Calculated properties

When As substituting for Te (site 4 of 4) in Cd5STe4 (space group Cm) (1 in 12) is calculated with PET-MAD-S 1.6 (machine-learned potential), the substitutional energy is 1.17 eV.

When Cd3La4Ge (space group P4/mmm, #123) is calculated with PET-OMAD-S (machine-learned potential) (remark: doubtful: it relaxed to a cell whose proportions differ from the given one's by over 8%), the V/N is 27.7 Å³/atom.

When CaPd3Ti4O12 (space group Im-3) is calculated with PBE0, the calculated largest E_g near the Fermi energy is 2.877 eV and the calculated energy gap between occupied and unoccupied states is 2.877 eV.

When a (10-10) slab of Y3NiGa3Si2 (space group P-62m, #189) (17.6 Å film) is calculated with MS-B86bl, the N(E) within ~0.2 eV of E_F is 0.423 states/eV per atom.

When the point defect Co_Ni in Li2NiCuO4 (space group P2/m, #10) (1 in 4) is calculated with BLYP, the N(E) within ~0.4 eV of E_F is 0.265 states/eV per atom, the DOS spin polarization near E_F is -17.62 %, the total magnetic moment per cell is 0.807 μ_B and the maximum site-projected spin moment is 0.432 μ_B.

We ran PET-OMat-S (machine-learned potential) on ordered TaPtAl0.75In0.25 (space group P-43m, #215) and found that its ΔH_f is -0.60 eV/atom.

When the (001) surface of LaPb (space group I41/amd) (11.0 Å film) is calculated with DFT-HSE06 (remark: doubtful: it includes the strain energy of another functional's geometry), the surface energy σ is 0.52 J/m².

When Ta4VMn5 (space group P4/mmm, #123) is calculated with PET-OMat-S (machine-learned potential), the Voigt–Reuss–Hill shear modulus is 103.0 GPa, the Young's modulus (Voigt–Reuss–Hill average) is 268.3 GPa, the second-order elastic constant C11 is 427.4 GPa, the second-order elastic constant C12 is 123.5 GPa, the second-order elastic constant C13 is 126.9 GPa and the second-order elastic constant C33 is 428.6 GPa.

When the neutral point defect S_i in ordered Ta0.5Nb0.5MoS4 (space group Pmm2, #25) (24-atom cell) is calculated with r²SCAN+D3(BJ), the N(E) within ~0.4 eV of E_F is 0.176 states/eV per atom.

When a (10-10) slab of Cu2Si (space group P-62m, #189) (4.0 Å film) is calculated with HISS (remark: doubtful), the E_vac − E_F is 4.55 eV.

When the neutral point defect Mn_W (site 1 of 2) in Mn3WO6 (space group R-3, #148) (40-atom cell) is calculated with Hartree-Fock (remark: not the ground state), the calculated energy gap between occupied and unoccupied states is 6.238 eV.

When ordered InTa0.5Nb0.5O4 (space group P2, #3) is calculated with SevenNet-0 (machine-learned potential), the V/N is 12.6 Å³/atom.

We ran DFT-r2SCAN on the point defect Sb_Ti (15-fold site) in Ti5Si3 (space group P6_3/mcm, #193) (1 in 20) and found that its N(E) within ~0.4 eV of E_F is 0.709 states/eV per atom.

We ran HSE12 on a (110) slab of WIr (about 8 Å thick ({100} on the underlying cubic axes)) and found that its N(E) within ~0.2 eV of E_F is 0.540 states/eV per atom.

When the point defect Nb_Si in Mg2SiO4 (space group Cmc2_1, #36) (1 in 6) is calculated with r²SCAN0, the calculated largest E_g near the Fermi energy is 4.018 eV, the calculated energy gap between occupied and unoccupied states is 4.018 eV, the total magnetic moment per cell is 1 μ_B and the maximum site-projected spin moment is 0.480 μ_B. As measured, undoped Mg2SiO4 (forsterite, Pnma) has a band gap of 8.4 eV (single crystal).

When the neutral point defect V_Y in Mg3Y3RhCuZn (space group P3, #143) (27-atom cell, from the pure elements) is calculated with DFT-PBEsol, the ΔE_f is 2.77 eV.

When a neutral Ir-on-Ge antisite (site 1 of 2) in SrLaIr4Ge4 (space group P4/mmm) (30-atom cell) is calculated with r²SCAN+SOC, the N(E) within ~0.4 eV of E_F is 0.375 states/eV per atom.

When the point defect Hf_Zr in ZrTa3Nb4 (space group P4/mmm, #123) (1 in 4) is calculated with DFT-r2SCAN, the N(E) within ~0.4 eV of E_F is 1.428 states/eV per atom.

When a (11-20) slab of O3-type NaTiS2 (3.5 Å film) is calculated with PBEsol+DMFT, the max. long-lived d moment (PM state) is 0.713 μ_B and the largest unscreened (instantaneous) d-shell local moment is 1.581 μ_B.

When Co2AgAl3 (space group P4/mmm, #123) is calculated with DFT-PBEsol (remark: without LO-TO splitting), the ω_max(Γ) is 374 cm⁻¹.

We ran DFT-r2SCAN on the point defect Ge_Ti in tetragonal SrTiO3 (space group I4/mcm, #140) (1 in 8) and found that its substitutional energy is 4.80 eV.

We ran DFT-PBEsol on KInIBr2 (space group P1) and found that its hole eff. mass (directional harmonic avg.) is 0.603 m_e and its energy of mixing ΔE_mix (reference states: KInI3 and KInBr3, both in space group R3) is 3.317 meV/atom.

We ran optPBE-vdW on Ca2Ga2O5 (space group Ima2) and found that its calculated largest E_g near the Fermi energy is 2.175 eV and its calculated energy gap between occupied and unoccupied states is 2.175 eV.

When Sb substituting for Ti in Ba2TiO4 (space group P21/c) (1 in 4) is calculated with RS-DDH (remark: doubtful), the calculated largest E_g near the Fermi energy is 2.466 eV.

We ran DFT-HSE06 on Rb3NbSe2Te2 (space group Fmm2, #42) and found that its calculated electronic band gap is 2.17 eV.

When Ag9Ge2O8I (space group C2/m) is calculated with DFT-r2SCAN, the N(E) within ~0.4 eV of E_F is 0.213 states/eV per atom.

We ran DFT (LDA) on the (11-20) surface of MgRh4Zn3 (space group R-3m) (10.6 Å film) (remark: doubtful: it includes the strain energy of another functional's geometry) and found that its surface energy σ is 2.31 J/m².

We ran SevenNet-0 (machine-learned potential) on a (010) slab of Fe4Pd3Ni (space group C2/m, #12) (5.4 Å film) and found that its surface energy σ is 2.00 J/m².

We ran DFT-r2SCAN on a (010) slab of NbRhNi (space group Amm2, #38) (3.6 Å film) and found that its surface energy σ is 2.54 J/m².

When the point defect Te_I (site 1 of 2) in CsRb2YI6 (space group R3, #146) (1 in 18) is calculated with DFT-r2SCAN, the total magnetic moment per cell is 1 μ_B and the maximum site-projected spin moment is 0.585 μ_B.

When Hg3Zn3Se2Te4 (space group Pmm2) is calculated with DFT-HSE06, the calculated electronic band gap is 0.63 eV.

We ran DFT-PBEsol on the point defect S_P in CaRhP (space group P2_13, #198) (1 in 8) and found that its substitutional energy is -0.19 eV.